DFT results

wz-Al₀.₆₇Sc₀.₃₃N with a cation-site La concentration of 16.7%, (0001)-oriented film at 0% biaxial strain, single Al₂₄Sc₁₆La₈N₄₈ special quasirandom structure, monodomain
functional: LDA
remark: not checked against measurements
stiffness coefficient C11: 204 GPa
stiffness coefficient C12: 130 GPa
stiffness coefficient C13: 119 GPa
stiffness coefficient C33: 186 GPa
stiffness coefficient C44: 70 GPa

HfO₂ (polar orthorhombic Pca2₁) doped with Mg on 6.25% of the cation sublattice and charge-balanced by vacancies on 3.12% of O sites, one Hf₃₀Mg₂O₆₂ quasi-random supercell as a single-domain (001) film, equibiaxial strain of 0%, Voigt axes set with 1 on the long axis and 3 on the polarization vector counted from the fluorite structure
functional: r2SCAN+rVV10
remark: not checked against measurements
stiffness coefficient C11: 372 GPa
stiffness coefficient C22: 394 GPa
stiffness coefficient C33: 405 GPa
stiffness coefficient C23: 133 GPa
stiffness coefficient C13: 113 GPa
stiffness coefficient C12: 147 GPa

Ca/Si co-substituted wurtzite GaN with cation-site fractions of 16.7% Ca and 16.7% Si, (0001)-oriented film at +2% biaxial strain, single Ga₃₂Ca₈Si₈N₄₈ special quasirandom structure, monodomain
functional: LDA
remark: not checked against measurements
stiffness coefficient C11: 251 GPa
stiffness coefficient C12: 101 GPa
stiffness coefficient C13: 98 GPa
stiffness coefficient C33: 265 GPa
stiffness coefficient C44: 81 GPa

polar orthorhombic (Pca21) Hf₀.₅Zr₀.₅O₂ with Al on 6.25% of the cation sites and W on 3.12% of the cation sites, stress-free, one Zr₁₅Hf₁₄Al₂WO₆₄ SQS, monodomain, 1 = long axis, 3 = polarization direction with fluorite as the nonpolar reference
functional: LDA
remark: not checked against measurements
stiffness coefficient C11: 370 GPa
stiffness coefficient C22: 392 GPa
stiffness coefficient C33: 383 GPa
stiffness coefficient C23: 133 GPa
stiffness coefficient C13: 115 GPa
stiffness coefficient C12: 145 GPa